DFT results

Formula & Space group & System & Functional & Remark & Surface energy γ [J/m²] \\
\hline
(101)-oriented Sr$_2$BiF$_2$ surface & I4/mmm & 7.8 Å film & DFT-HSE06 & doubtful: it includes the strain energy of another functional's geometry & 0.60 \\
(100)-oriented BaAg$_3$Sb$_2$ surface & C2/m & 7.9 Å film & DFT-r2SCAN & - & 0.70 \\
(100)-oriented NaOsO$_3$ surface & Pnma & 10.7 Å film & TM & doubtful: it includes the strain energy of another functional's geometry & 1.39 \\
MgLaPd & P-62m & (10-10) surface, 19.8 Å film & rev-vdW-DF2 & doubtful: it includes the strain energy of another functional's geometry & 1.14 \\
(11$\bar{2}$0)-oriented NaBeP surface & P6$_3$/mmc & 5.5 Å film & DFT-r2SCAN & - & 1.05 \\
(110)-oriented Sr$_2$Pb surface & Pnma & 9.1 Å film & HISS & doubtful: it includes the strain energy of another functional's geometry & 0.60 \\
(100)-oriented VWMoGe$_6$ surface & Fmm2 & 4.6 Å film & MS0 & doubtful: it includes the strain energy of another functional's geometry & 1.78 \\
RbSnInCl6 & P312 & (11-20) surface, 14.1 Å film & MS1 & doubtful: it includes the strain energy of another functional's geometry & 0.09 \\
(110)-oriented Mn$_2$Fe$_3$Pd$_3$Ni$_2$ surface & P4mm & 3.8 Å film & DFT-PBEsol & not the ground state & 2.06 \\
MgTaRh2 & P4/mmm & (110) surface, 4.3 Å film & DFT-r2SCAN & doubtful: it includes the strain energy of another functional's geometry & 1.82 \\
(010)-oriented La$_2$PtSi$_2$ surface & C2/m & 6.4 Å film & HSE03 & doubtful: it includes the strain energy of another functional's geometry & 1.36 \\
Sr2Ca2Mg & I4/mmm & (110) surface, 11.7 Å film & optB88-vdW & doubtful: it includes the strain energy of another functional's geometry & 0.47 \\
(11$\bar{2}$0)-oriented CeTi$_2$O$_6$ surface & P$\bar{3}$1m & 10.1 Å film & DFT-PBEsol & - & 0.99 \\
Pd5Ag & Cmmm & (010) surface, 11.7 Å film & EAM (force field) & - & 1.72 \\
(101)-oriented triuranium silicide surface & I4/mcm & 4.8 Å film & PBEsol+SOC & doubtful: it includes the strain energy of another functional's geometry & 1.95 \\
(110)-oriented CaScZnGa surface & F$\bar{4}$3m & 4.9 Å film & DFT-HSE06 & doubtful: it includes the strain energy of another functional's geometry & 0.71 \\